{"compound": "Ru (0001), bare", "system": "tris(tert-butoxy)(hydroxy)silane adsorbed on a full inhibitor layer of aniline (bound by aniline → C6H6N* + ½ H2; 1.9 per nm²), less one molecule per cell,, 1.57 nm² cell", "method": "r2SCAN+rVV10", "shortest distance from the molecule's H to an inhibitor's N [Å]": 1.56, "shortest distance from the molecule's O to the surface's Ru [Å]": 2.31, "height of the precursor's Si above the undisturbed layer's top heavy atom [Å]": 1.4, "net Bader charge of the adsorbed molecule [e]": -0.11}